Calculated properties

Crystal & System & Functional & Remark & Result \\
\hline
freestanding (001)-oriented nonpolar Pbcn ZrO$_2$ thin film with a thickness of 6 cation layers & bare slab, Miller indices for a 5.0 × 5.6 × 5.2 Å cell & r²SCAN+rVV10 & not checked against measurements; the Pbcn crystal isn't quite a minimum; the film left that phase as it relaxed, and what it became depends on the search; the k-mesh can miss a band edge & ionisation energy (mean of both faces) 7.68 eV; electron affinity (mean of both faces) 3.71 eV; calculated band gap (counting any surface states) 3.97 eV \\
unsupported (101) nanosheet comprising 8 cationic layers of orthorhombic Pca21-Hf$_{0.5}$Zr$_{0.5}$O$_2$ & polar axis c, Hf and Zr in alternate planes, with 1 × (O²⁻ added on the positive face and O²⁻ taken off on the negative face) per 37 Å² cell & one-shot HSE06 on r²SCAN+rVV10 orbitals and geometries & this method missed its lab check; it may have no barrier to the lower form; only metastable; the k-mesh can miss a band edge & ionisation energy (from the bulk band edge, polarization's positive face) 8.28 eV; ionisation energy (from the bulk band edge, polarization's negative face) 5.85 eV \\
free-standing HfO$_2$ slab (parent phase: monoclinic P21/c, orientation: ($\bar{1}$11), cation layers: 8) & before adsorption & r²SCAN+rVV10 & not checked against measurements; the k-mesh can miss a band edge & ionisation energy (mean of both faces) 6.84 eV; electron affinity (mean of both faces) 2.70 eV; calculated band gap (counting any surface states) 4.15 eV \\